Task: estimate the r2SCAN ΔSCF on r2SCAN+rVV10 geometries result for a surface Ru atom (bonded to 9 Ru, and to N and Mo of the adsorbate; 0.2 Å above the adsorbate-free surface's top heavy atom; one of 3 alike) beside intact adsorbed Mo(NMe2)4 on clean (0001) surface of ruthenium (θ = 0.99 nm⁻²) (remark: its lab check passed, but had no case like this).
Answer: Ru 3d5/2 core-level binding energy (CLBE, Fermi-level reference, aligned to one measured peak) 279.98 eV, Ru 3d5/2 core-level shift with respect to the substrate line -0.01 eV, initial-state contribution to the Ru 3d5/2 core-level shift relative to the substrate peak -0.06 eV and ΔBE_final(Ru 3d5/2) vs. substrate peak 0.05 eV